formula & symmetry & functional & result \\
\hline
ScWCr & #74 & DFT (r2SCAN) & principal component of the electric field gradient at the chromium site -3.68 ×10²¹ V/m²; η of the EFG at Cr 0.63; Cr quadrupolar coupling magnitude 13.3 MHz; frequency of the uppermost Cr NQR line 7.10 MHz \\
Ra2CuGe2O7 & #113 & r2SCAN+U & principal component of the electric field gradient at the germanium site 8.66 ×10²¹ V/m²; η of the EFG at Ge 0.54; Ge quadrupolar coupling magnitude 41.0 MHz; frequency of the uppermost Ge NQR line 6.67 MHz \\